First-principles data

Na3S2O in P3 | DFT-PBEsol | mean clamped-ion dielectric constant: 3.719 | direction-averaged n(0): 1.928
ordered Sn0.5Ge0.5C in Cm | DFT-PBEsol | mean clamped-ion dielectric constant: 8.854 | direction-averaged n(0): 2.976
MgSiAsP in I2_12_12_1 | DFT-PBEsol (remark: doubtful) | mean clamped-ion dielectric constant: 9.562 | direction-averaged n(0): 3.092
CsRbTeBr6 in F-43m | PBE+D3(BJ) | mean clamped-ion dielectric constant: 3.675 | direction-averaged n(0): 1.917 | refractive index difference n_e − n_o: 0.000